## monoclinic CuPd₃Sb [P2₁/m]
r2SCAN meta-GGA results
zz component of the Cu electric-field-gradient tensor in its principal axis system: 2.10 ×10²¹ V/m²
ηQ(Cu): 0.32
Cu NQCC (absolute value): 11.2 MHz
highest nuclear quadrupole resonance frequency of copper: 5.69 MHz
zz component of the Sb electric-field-gradient tensor in its principal axis system: 11.2 ×10²¹ V/m²
ηQ(Sb): 0.13

## monoclinic WTiBiO₆ [C2]
r2SCAN+U results
electron effective mass m*: 1.20 m₀

## tetragonal VTiN [P4/nmm]
r2SCAN meta-GGA results
incompressibility: 242 GPa

## tetragonal CuLaCa₂ [P4mm]
r2SCAN meta-GGA results
n(La 5d) per atom summed over filled states: 2.6
centre of gravity of the occupied La 5d states with respect to the Fermi energy: -1.34 eV
n(La 4f) per atom summed over filled states: 0.1
centre of gravity of the occupied La 4f states with respect to the Fermi energy: -1.25 eV
n(Cu 3d) per atom summed over filled states: 9.7
centre of gravity of the occupied Cu 3d states with respect to the Fermi energy: -2.99 eV